* Ti5Ge (space group Cmmm): r2SCAN meta-GGA atomic volume 16 Å3/atom
* monoclinic SnPbSe2 (space group Cm): DFT-LDA atomic volume 28 Å3/atom